Calculated properties

With r2SCAN+rVV10, we obtain for BaAgP (P63/mmc) a calculated bandgap of 0.4 eV.
Calculations on bismuth scandium sulfide (BiScS3) (R3c, No. 161) with hybrid DFT (HSE06) yield a calculated bandgap of 2.4 eV.
Calculations on dmitryivanovite (CaAl2O4) with hybrid DFT (HSE06) yield a calculated bandgap of 6.3 eV.
With optB86b-vdW, we obtain for Ti2CN (R-3m, No. 166) a calculated bandgap of 0.0 eV.